Calculated properties

gaseous HfHF3 was studied in ωB97X-D3(BJ), where its permanent dipole moment equals 0.04 D.

Within scalar-relativistic r2SCAN, the sodium–thallium neutral-atom pair in isolation (lowest state found, positive when the dipole vector (− to +) points toward Tl) is found to have a dipole moment μ at an interatomic distance of 1.2 Å of -4.01 D, a dipole moment μ at an interatomic distance of 1.3 Å of -4.02 D, a dipole moment μ at an interatomic distance of 1.4 Å of -4.07 D, a dipole moment μ at an interatomic distance of 1.5 Å of -4.14 D, a dipole moment μ at an interatomic distance of 1.6 Å of -4.23 D and a dipole moment μ at an interatomic distance of 1.8 Å of -4.45 D.

Within ωB97M-V without VV10//ωB97X-D3(BJ), gaseous SiH3(NEtMe) (name: (ethylmethylamino)silane) is found to have a total dipole moment of 1.14 D.

gaseous P(NMe2)2 (name: bis(dimethylamido)phosphorus) was studied in ωB97M-V without VV10//ωB97X-D3(BJ), where its total dipole moment equals 1.54 D.

Within PBE0-D3(BJ), gaseous Li(OAc) is found to have a permanent dipole moment of 3.32 D, an energy of the highest occupied molecular orbital of -7.39 eV, a calculated HOMO-LUMO energy gap of 6.69 eV, a zero-point correction of 136.3 kJ/mol, a molar entropy under standard conditions of pressure, 298 K of 306 J/(mol K) and a strongest infrared absorption peak, harmonic wavenumber of 1600 cm^-1.

the neon–nickel neutral-atom pair in isolation (lowest state found, positive when the dipole vector (− to +) points toward Ni) was studied in scalar-relativistic r2SCAN, where its dipole moment μ at an interatomic distance of 1 Å equals -2.10 D, its dipole moment μ at an interatomic distance of 1.1 Å equals -1.76 D, its dipole moment μ at an interatomic distance of 1.2 Å equals -1.50 D, its dipole moment μ at an interatomic distance of 1.3 Å equals -1.29 D, its dipole moment μ at an interatomic distance of 1.4 Å equals -1.33 D and its dipole moment μ at an interatomic distance of 1.5 Å equals -1.59 D.

gaseous VCl3(NCO) was studied in PBE0-D3(BJ), where its permanent dipole moment equals 0.17 D, its energy of the highest occupied molecular orbital equals -7.94 eV, its calculated HOMO-LUMO energy gap equals 3.19 eV, its zero-point correction equals 46.3 kJ/mol, its molar entropy under standard conditions of pressure, 298 K equals 415 J/(mol K) and its strongest infrared absorption peak, harmonic wavenumber equals 2344 cm^-1.

the niobium–osmium neutral-atom pair in isolation (lowest state found, positive when the dipole vector (− to +) points toward Os) was studied in scalar-relativistic r2SCAN, where its dipole moment μ at an interatomic distance of 1.4 Å equals -1.14 D, its dipole moment μ at an interatomic distance of 1.5 Å equals -1.05 D, its dipole moment μ at an interatomic distance of 1.6 Å equals -0.97 D, its dipole moment μ at an interatomic distance of 1.8 Å equals -1.59 D and its dipole moment μ at an interatomic distance of 2 Å equals -2.05 D.

gaseous HfF2(NMe2) (name: (dimethylamido)difluorohafnium) was studied in ωB97M-V without VV10//ωB97X-D3(BJ), where its total dipole moment equals 2.67 D.

Within scalar-relativistic r2SCAN, the hydrogen–manganese neutral-atom pair in isolation (lowest state found, positive when the dipole vector (− to +) points toward Mn) is found to have a dipole moment μ at an interatomic distance of 0.6 Å of 1.29 D, a dipole moment μ at an interatomic distance of 0.7 Å of 1.36 D, a dipole moment μ at an interatomic distance of 0.8 Å of 1.38 D, a dipole moment μ at an interatomic distance of 0.9 Å of 1.37 D, a dipole moment μ at an interatomic distance of 1 Å of 1.33 D and a dipole moment μ at an interatomic distance of 1.1 Å of 1.29 D.

gaseous Ta(NH2)4 (name: tetraamidotantalum) was studied in ωB97M-V without VV10//ωB97X-D3(BJ), where its total dipole moment equals 0.00 D.

Within ωB97M-V without VV10//ωB97X-D3(BJ), gaseous Rh(SiH3)(CO)2 (name: dicarbonyl(silyl)rhodium) is found to have a total dipole moment of 2.31 D.